Computed values

Nb7Co6 [#166], (0001) in-plane biaxial strain of +4.5% by RPBE → calculated VBM–CBM gap 0.00 eV
PbSi7C8 [#156] by GGA-PBEsol (remark: doubtful: the gap is so narrow that the bands may be crossed or inverted) → calculated VBM–CBM gap 0.03 eV
CsTlTiBr6 [P3m1] by GGA-PBE → calculated VBM–CBM gap 1.56 eV
NaInSe2 [R-3m], -1.2% uniaxial strain along [1-100] by HSE06@PBE → calculated VBM–CBM gap 1.73 eV